Computed values

As measured, SiO2 (amorphous) has an electron mass of 0.5 m_e (film, tunnelling effective mass, thermally grown thin oxide, Fowler-Nordheim tunnelling). With DFT-PBEsol, we obtain for α-quartz silicon(IV) oxide a conduction-band effective mass of 0.50 m_0.